First-principles data

When a Ga atom (bonded to 4 O; 3.77 Å from the defect) at an O vacancy holding one H (charge -1; as H on metal; the missing O was bonded to 3 Ga; nearest metals Ga at 1.3 Å, Ga at 1.8 Å, Ga at 2.5 Å, Ga at 3.0 Å and Ga at 3.1 Å) in Ga2O3 (amorphous) is calculated with DFT (r2SCAN) (remark: such values missed their lab check; a learned potential made the glass; metals trap two of the electrons, and in HSE06 such forms are almost never as stable as charge +1), the quadrupole coupling C_Q of ⁷¹Ga is 12.0 MHz and the field-gradient asymmetry η is 0.86.
When a Ga atom (bonded to 4 O; 2.89 Å from the defect) at interstitial H (charge -1; as a hydroxyl; nearest metals Ga at 2.4 Å, Ga at 2.5 Å, Zn at 2.8 Å, Ga at 2.9 Å and Ga at 3.1 Å) in InGaZnO4 (amorphous) is calculated with DFT (r2SCAN) (remark: such values missed their lab check; a learned potential made the glass; metals trap two of the electrons, and in HSE06 such forms are almost never as stable as charge +1), the quadrupole coupling C_Q of ⁷¹Ga is 15.4 MHz and the field-gradient asymmetry η is 0.64.
When a Ga atom (bonded to 5 O at 1.84 to 2.01 Å) in Ga-Zn-O in the amorphous phase (Ga:Zn at. ratio 1:2) (quenched, defect-free, sample ID 1) is calculated with LAK on r2SCAN geometries (remark: such values missed their lab check; a learned potential made the glass), the quadrupole coupling C_Q of ⁷¹Ga is 10.5 MHz.
We ran DFT (r2SCAN) on a Ga atom (bonded to 4 O; 3.14 Å from the defect) at interstitial H (charge -1; as H on metal; nearest metals Ga at 1.6 Å, Ga at 1.7 Å, Ga at 2.9 Å, Ga at 3.1 Å and Ga at 3.2 Å) in amorphous In-Ga-Zn oxide (In:Ga:Zn = 1:4:1) (remark: such values missed their lab check; a learned potential made the glass; usually not the lowest form at this charge; the sign means little, as η is near 1) and found that its quadrupole coupling C_Q of ⁷¹Ga is -14.3 MHz and its field-gradient asymmetry η is 0.97.
We ran LAK on r2SCAN geometries on a Ga atom (bonded to 4 O at 1.83 to 1.88 Å) (the lower in coupling of 2 such) in In-Ga-O in the amorphous phase (In:Ga at. ratio 1:1) (quenched, defect-free, sample ID 4) (remark: such values missed their lab check; a learned potential made the glass) and found that its quadrupole coupling C_Q of ⁷¹Ga is -12.1 MHz.
When a Ga atom (bonded to 5 O; 3.00 Å from the defect) at interstitial H (charge -1; as a hydroxyl; nearest metals In at 2.7 Å, In at 2.7 Å, In at 2.9 Å, In at 3.0 Å and Ga at 3.0 Å) in amorphous mixed oxide of indium, gallium and zinc in the atomic proportions 3:1:1 is calculated with LAK on r2SCAN geometries (remark: such values missed their lab check; a learned potential made the glass; metals trap two of the electrons, and in HSE06 such forms are almost never as stable as charge +1), the quadrupole coupling C_Q of ⁷¹Ga is -7.2 MHz.
We ran LAK on r2SCAN geometries on a Ga atom (bonded to 4 O at 1.82 to 1.87 Å) (the lower in coupling of 2 such) in In-Ga-O in the amorphous phase (In:Ga at. ratio 1:5) (quenched, defect-free, sample ID 1) (remark: such values missed their lab check; a learned potential made the glass) and found that its quadrupole coupling C_Q of ⁷¹Ga is -14.1 MHz.
When a Ga atom (bonded to 5 O; 3.50 Å from the defect) at interstitial H (charge -1; as H on metal; nearest metals In at 1.9 Å, In at 2.0 Å, Zn at 2.5 Å, Ga at 2.7 Å and Zn at 3.1 Å) in amorphous mixed oxide of indium, gallium and zinc in the atomic proportions 2:2:1 is calculated with LAK on r2SCAN geometries (remark: such values missed their lab check; a learned potential made the glass; usually not the lowest form at this charge; includes a lasting rearrangement of the glass; the sign means little, as η is near 1), the quadrupole coupling C_Q of ⁷¹Ga is 13.5 MHz.
We ran LAK on r2SCAN geometries on a Ga atom (bonded to 4 O; 3.56 Å from the defect) at an O vacancy (charge +2; the missing O was bonded to 1 In, 1 Ga and 2 Zn; nearest metals Zn at 1.9 Å, In at 2.4 Å, Zn at 2.8 Å, Ga at 2.8 Å and Ga at 3.6 Å) in amorphous mixed oxide of indium, gallium and zinc in the atomic proportions 2:1:1 (remark: such values missed their lab check; a learned potential made the glass; includes a lasting rearrangement of the glass) and found that its quadrupole coupling C_Q of ⁷¹Ga is -13.8 MHz.
We ran DFT (r2SCAN) on a Ga atom (bonded to 5 O; 2.54 Å from the defect) at interstitial H (charge +1; as a hydroxyl; nearest metals Ga at 2.5 Å, Ga at 2.5 Å, Zn at 2.6 Å, Zn at 2.9 Å and Ga at 3.1 Å) in amorphous Ga-Zn oxide (Ga:Zn = 5:1) (remark: such values missed their lab check; a learned potential made the glass) and found that its quadrupole coupling C_Q of ⁷¹Ga is 9.7 MHz and its field-gradient asymmetry η is 0.46.
When a Ga atom (bonded to 4 O at 1.82 to 1.85 Å) in amorphous mixed oxide of indium, gallium and zinc in the atomic proportions 1:3:2 (quenched, defect-free, sample ID 4) is calculated with HSE06 on r2SCAN geometries (remark: such values missed their lab check; a learned potential made the glass), the quadrupole coupling C_Q of ⁷¹Ga is -12.3 MHz.
We ran HSE06 on r2SCAN geometries on a Ga atom (bonded to 5 O; 3.52 Å from the defect) at interstitial H (charge -1; as H on metal; nearest metals Ga at 1.8 Å, In at 1.9 Å, In at 2.7 Å, Ga at 2.9 Å and Ga at 3.4 Å) in In-Ga-O in the amorphous phase (In:Ga at. ratio 1:2) (remark: such values missed their lab check; a learned potential made the glass; usually not the lowest form at this charge) and found that its quadrupole coupling C_Q of ⁷¹Ga is 24.4 MHz.
When a Ga atom (bonded to 4 O; 3.56 Å from the defect) at interstitial H (charge -1; as H on metal; nearest metals Zn at 1.6 Å, In at 2.2 Å, Ga at 2.2 Å, Ga at 3.3 Å and Zn at 3.6 Å) in amorphous mixed oxide of indium, gallium and zinc in the atomic proportions 1:2:1 is calculated with DFT (r2SCAN) (remark: such values missed their lab check; a learned potential made the glass; usually not the lowest form at this charge; includes a lasting rearrangement of the glass), the quadrupole coupling C_Q of ⁷¹Ga is -17.6 MHz and the field-gradient asymmetry η is 0.33.
We ran LAK on r2SCAN geometries on a Ga atom (bonded to 4 O; 3.99 Å from the defect) at interstitial H (charge -1; as H on metal; nearest metals Ga at 1.6 Å, In at 2.4 Å, Zn at 2.9 Å, Ga at 2.9 Å and Ga at 3.0 Å) in amorphous mixed oxide of indium, gallium and zinc in the atomic proportions 1:3:6 (remark: such values missed their lab check; a learned potential made the glass; usually not the lowest form at this charge) and found that its quadrupole coupling C_Q of ⁷¹Ga is 10.2 MHz.
We ran LAK on r2SCAN geometries on a Ga atom (bonded to 5 O; 3.81 Å from the defect) at an O vacancy holding two H (charge 0; as two H on metals; the missing O was bonded to 4 In; nearest metals In at 2.1 Å, In at 2.2 Å, In at 2.6 Å, In at 2.6 Å and In at 3.3 Å) in amorphous mixed oxide of indium, gallium and zinc in the atomic proportions 4:2:3 (remark: such values missed their lab check; a learned potential made the glass) and found that its quadrupole coupling C_Q of ⁷¹Ga is -20.4 MHz.
When a Ga atom (bonded to 5 O; 3.36 Å from the defect) at an O vacancy holding one H (charge +1; as H on metal; the missing O was bonded to 2 In and 2 Zn; nearest metals Zn at 1.8 Å, Zn at 1.9 Å, In at 2.2 Å, In at 2.6 Å and Ga at 3.4 Å) in amorphous mixed oxide of indium, gallium and zinc in the atomic proportions 2:1:2 is calculated with LAK on r2SCAN geometries (remark: such values missed their lab check; a learned potential made the glass), the quadrupole coupling C_Q of ⁷¹Ga is -13.2 MHz.